DFT results

We ran optPBE-vdW on Ti3AlCN in P-3m1 and found that its density of states within about 0.4 eV of the Fermi level is 0.425 states/eV per atom.
When a substitutional Zn impurity at the Al site (2-fold site) in hexagonal BaNi2Al9 in No. 191 (1 out of 18) is calculated with DFT (r2SCAN), the density of states within about 0.4 eV of the Fermi level is 0.289 states/eV per atom.
We ran LAK on Ca4Cd3HgGe4 in I-42m and found that its density of states within about 0.4 eV of the Fermi level is 0.191 states/eV per atom.
When a neutral Ge antisite on the Ga site in tetragonal Fe5GaGe2 in No. 139 (32-site supercell) is calculated with GAM, the density of states within about 0.4 eV of the Fermi level is 0.943 states/eV per atom, the spin polarisation near the Fermi level is -55.96 %, the net spin moment of the cell is 41.77 μB and the largest spin moment on one atom is 2.744 μB.